Computed values

Ru(Me-amd)(CO) adsorbed on Ru/Si-terminated CsCl-type RuSi(110), Me-amd: N,N'-dimethylacetamidinate by rev-vdW-DF2 => Ru-C bond length within the adsorbate 1.87 Å, C-O bond length within the adsorbate 1.17 Å